Q: What does PBEsol give for Sc2CuSn in P4/mmm, tetragonal?
A: The compression modulus is 86 GPa.